Computed values

Crystal	System	Theory	Remark	Zero-point energy [eV]
gaseous SnMe3(SiH3)⁻	doublet, anion of: trimethyl(silyl)tin	ωB97X-D3(BJ)	the ion is at best metastable	3.496